First-principles data

| formula | case | functional | formed C-Si bond length in the final state (FS) [angstrom] | r(C-C), bond formed, in the product geometry [angstrom] |
|---|---|---|---|---|
| 4H-polytype SiC(11-20) otherwise covered by H | reaction C2H2(g) → C2H2* (addition to dangling bonds; one C atom bonds to each site) at two top atoms that face each other across a trough (bare Si and bare C), 1.07 nm² cell | r2SCAN+rVV10 | 1.87 | 1.51 |